With HSE06, we obtain for Al on Hf's site next to a vacancy of O in monoclinic HfO2 [P21/c] (on the O site with 4 Hf neighbours at a mean 2.20 Å, net spin 0 μB at charge -1 and 1 μB at charge -2) (remark: the pair isn't bound at some charges; the host also self-traps holes; such energies were too low in their lab check) a classical (Franck-Condon) emission energy for radiative hole capture at charge -2 of 4.74 eV.